According to r2SCAN, La<sub>3</sub>Rh<sub>2</sub>Ga<sub>4</sub> in C2/m has a lanthanum 5d occupation number per atom of 2.1, an E<sub>F</sub>-referenced center of mass of the occupied La 5d partial DOS of -2.24 eV, a lanthanum 4f occupation number per atom of 0.2, an E<sub>F</sub>-referenced center of mass of the occupied La 4f partial DOS of -1.54 eV, a rhodium 4d occupation number per atom of 8.3 and an E<sub>F</sub>-referenced center of mass of the occupied Rh 4d partial DOS of -2.59 eV.

At the r2SCAN level, Er<sub>3</sub>Al<sub>5</sub>O<sub>12</sub> garnet shows a compression modulus of 194 GPa.

According to r2SCAN, SrPtNpO<sub>6</sub> in P-31c has a platinum 5d occupation number per atom of 7.5, a normalized first moment of the occupied Pt 5d projected density of states about the VBM of -3.94 eV, a neptunium 6d occupation number per atom of 1.6, a normalized first moment of the occupied Np 6d projected density of states about the VBM of -4.27 eV, a neptunium 5f occupation number per atom of 3.6 and a normalized first moment of the occupied Np 5f projected density of states about the VBM of -1.70 eV.

At the r2SCAN level, Au5InTe in P4/mmm shows an E<sub>form</sub> of 0.0 eV atom⁻¹.

At the r2SCAN+rVV10 level, C12H14O6 in C2221 shows a density-of-states mass of conduction electrons of 16 mₑ, a conduction-band effective DOS at room temperature of 1.6e+21 per cm³, a CB1–CB2 separation of 0.00 eV, a hole eff. mass of 10 mₑ, a m<sub>dh</sub>* of 13 mₑ and an effective density of states for holes at room temperature of 1.2e+21 per cm³.

At the r2SCAN level, ZrRh in Pnma (remark: metallic, and in good metals electrons carry most of the heat) shows an electronic thermal conductivity from the Wiedemann–Franz law at room temperature of 23 W/m·K, a Pugh's ratio B/G of 3.32, a longitudinal sound velocity of 5.13 km/s, a transverse elastic wave velocity v<sub>t</sub> of 2.38 km/s, an average sound velocity of 2.68 km/s, a Debye temperature (Θ<sub>D</sub>) of 304 K and a minimum lattice thermal conductivity κ<sub>min</sub> of 0.80 W/m·K. As measured, ZrRh (phase not stated) has a Debye temperature of 300 K (calorimetric).

According to r2SCAN+rVV10, ZrP<sub>2</sub>O<sub>6</sub>F<sub>2</sub> in P-3m1 has a density of 3.24 g/cm^3.

At the r2SCAN+rVV10 level, CsAgB<sub>2</sub>Cl<sub>8</sub> in P-3 shows a cell volume per atom of 24 Å^3/atom.

According to r2SCAN, La<sub>2</sub>Ru in Pnma has a calculated bandgap of 0.0 eV.

According to r2SCAN+U, LiCeP<sub>4</sub>O<sub>12</sub> in C2/c has a spin splitting between the valence band edges of 3.09 eV and an absolute difference between majority- and minority-spin CBM energies of 0.90 eV.

At the r2SCAN level, Ca2Ir2InSn3 in Cm shows a ρλ along the worst axis of 23.3 ×10⁻¹⁶ Ω m².

At the r2SCAN + spin-orbit coupling level, KSbClF3 in Pbca shows a band gap E<sub>g</sub> including spin-orbit coupling (r2SCAN) of 5.00 eV.